First-principles data

crystal, space group, system, theory, remark, calculated energy gap [eV], experimental value
Li2MgGeSeS3, "P1, No. 1", -, HSE06 hybrid DFT, -, 3.81, -
LiBaN, "Pnma, No. 62", -, HSE06 hybrid DFT, -, 1.24, -
Lu4Ir2AgAuC2, I4/mmm, -, MVS, -, 0.00, -
In2Al2AsSb3, "P-4m2, No. 115", lattice fixed to that of In2Al2PSb3, HSE06 hybrid DFT, -, 1.10, -
ordered Mg0.125Cd0.875Te, "P3m1, No. 156", -, GW (G₀W₀@r2SCAN), -, 1.94, -
PtPdNi2Si2, "P3m1, No. 156", -, SCAN, -, 0.00, -
FrRb2I3, P-3m1, -, HSE06 hybrid DFT, -, 4.65, -
Sr2Cd2In6O12Te, Fmm2, -, HSE06 hybrid DFT, -, 1.92, -
Sn3CuO4, Amm2, -, DFT-LDA, -, 0.00, -
Ba2RuRhGe2, "P-4m2, No. 115", under uniaxial strain of +1% in the [100] direction, HSE06 hybrid DFT, -, 0.00, -
SrCa3Ag6In2, "R3m, No. 160", -, N12, -, 0.00, -
Zr3Pt4As4, "I-42m, No. 121", lattice fixed to that of Zr3Pt4Sb4, HSE06 hybrid DFT, -, 0.74, -
NiPt, "P4/mmm, No. 123", lattice fixed to that of RuPt, DFT-LDA, -, 0.00, "unstrained Pt0.5Ni0.5 (alloy, disordered fcc, Fm-3m): band gap = 0 eV (a metal, no gap)"
PNO, "P3_2, No. 145", -, HSE06 hybrid DFT, -, 7.22, -
ordered CdS0.75Se0.25, "I4/mmm, No. 139", -, HISS, -, 1.25, -
BaAl2ZrO6, "P-3m1, No. 164", -, B1WC, -, 3.58, -
WSTe, "R3m, No. 160", under biaxial strain of -1.5% in the (0001) plane, rev-vdW-DF2, -, 0.67, -
Ga3AlAs2Sb2, Pmm2, -, HSE06 hybrid DFT, -, 0.85, -
NaLiBe2P2, "P-3m1, No. 164", -, HSE06 hybrid DFT, -, 2.26, -
antifluorite Mg2Ge, "Fm-3m, No. 225", -, HSE06 hybrid DFT, -, 0.52, "band gap = 0.55 eV (polycrystal, thermal gap, extrapolated to 0 K)"
CdInGa4, "I-4m2, No. 119", -, HISS, -, 0.00, -
Hg5SSeTe3, "R3m, No. 160", -, HSE06 hybrid DFT, -, 0.00, -
Ba3SrC8, C2, +3.6% shear strain between [100] and [010], DFT (PBEsol), -, 2.07, -
NbWSe2Te2, "P-6m2, No. 187", -, HSE06 hybrid DFT, "doubtful: a missing or small moment may come from starting with too little spin, or none", 0.00, -